At the r²SCAN level, amorphous Hf84La16 oxynitride with 19% N (remark: a learned potential made the glass) shows a static dielectric constant of 21.1.
According to r²SCAN, a-Ge₇Se₇₈Te₁₅ (remark: a learned potential made the glass) has a static dielectric constant of 11.7.
According to r²SCAN, a-In₂O₃-SnO₂-SiO₂ (32.5 mol% In₂O₃ and 18.5 mol% SiO₂, balance SnO₂) (remark: a learned potential made the glass) has a static dielectric constant of 13.5.
According to r²SCAN, amorphous Zn62In17Ge15Ga6 oxide (remark: a learned potential made the glass) has a static dielectric constant of 13.6.
At the r²SCAN level, a-In₀.₆Sn₀.₃Zn₀.₁O₁.₆ (remark: a learned potential made the glass) shows a static dielectric constant of 16.7.
According to r²SCAN, amorphous Si47Se53 (remark: a learned potential made the glass) has a static dielectric constant of 7.46.
At the r²SCAN level, a-In₂O₃-SiO₂-SnO₂ (30.4 mol% SiO₂ and 9.6 mol% SnO₂, balance In₂O₃) (remark: a learned potential made the glass) shows a static dielectric constant of 15.0.
According to r²SCAN, amorphous Ge30S50Te20 (remark: a learned potential made the glass) has a static dielectric constant of 9.44.
According to r²SCAN, a-Ge₁₂Si₃₀Te₅₈ (remark: a learned potential made the glass) has a static dielectric constant of 11.9.
According to r²SCAN, a-ZnO-SnO₂-Ga₂O₃ (32 mol% SnO₂ and 10.5 mol% Ga₂O₃, balance ZnO) (remark: a learned potential made the glass) has a static dielectric constant of 13.5.
At the r²SCAN level, amorphous Al₂O₃/B₂O₃-doped SiO₂ (10.5 mol% Al₂O₃ and 6.4 mol% B₂O₃) (remark: a learned potential made the glass) shows a static dielectric constant of 4.47.
According to r²SCAN, a-ZnO-HfO₂-Ga₂O₃ (33.3 mol% HfO₂ and 11.1 mol% Ga₂O₃, balance ZnO) (remark: a learned potential made the glass) has a static dielectric constant of 14.3.